monoclinic Ag1 H8 Li2 N4 Na1 in C2 was studied in r²SCAN (remark: doubtful: it includes the strain energy of another functional's geometry), where its formation energy equals -0.3 eV atom⁻¹.
The (10-10) surface of NiAs-type IrSn in P63/mmc (10.4 Å thick layer) was studied in PBEsol, where its electronic density of states near the Fermi level (within about 0.2 eV) equals 0.469 states/eV per atom.
Measurements on Al0.5In0.5N (alloy, wurtzite, P63mc) find an optical gap of 2.56 eV (film, sputtered on sapphire, degenerate n-type 10^20-10^21 cm-3, Burstein-Moss shifted). Within HSE06@PBE, the (11-20) surface of rhombohedral Al1 In1 N2 in R3m (10.0 Å thick layer) is found to have a calculated band gap of 1.8 eV.
SiS2O6 in P21/c was studied in SevenNet-l3i5 (machine-learned potential), where its formation energy equals -1.5 eV atom⁻¹.
Within revPBE, a lanthanum substitutional in fcc Sr (La doping level: 12.5%) (remark: doubtful) is found to have a net magnetic moment of the simulation cell (spin only) of 1.094 μB.
Within PBE, rhombohedral Au1 In4 Pt1 in R-3m is found to have a B0 of 69 GPa.
Within LAK, nitrogen incorporated on the carbon sublattice (next to 2 C and 2 Si) in monoclinic C1 Si1 in Cm (1-in-15 replacement) is found to have an electronic density of states near the Fermi level (within about 0.4 eV) of 0.139 states/eV per atom.
The (11-20) surface of InGaAlP3 in P3m1 (6.0 Å film) was studied in PBE, where its average nearest-neighbor distance equals 2.390 Å, its film thickness (nucleus to nucleus) equals 4.704 Å and its shortest interatomic contact equals 2.337 Å.
Within PBEsol, a neutral vacancy on the boron sublattice in orthorhombic As1 B1 C2 in Pmm2 (biaxially strained by +1% in the (100) plane, cell of 32 atoms) is found to have a largest displacement of a host atom of 0.242 Å.
Within PBEsol, the (100) surface of orthorhombic Ge1 Ni1 Pt1 Si1 in Pmn21 (7.1 Å thick layer) is found to have a vacuum work function of 4.8 eV.
Within PBE, the (100) surface of orthorhombic O5 Ta1 V1 in Pmn21 (5.6 Å thick layer) is found to have a calculated direct band gap of 1.750 eV.
Within PET-MAD-S 1.6+D3(BJ) (machine-learned potential), Ga3As2Sb in P3m1 is found to have a formation energy of -0.3 eV atom⁻¹.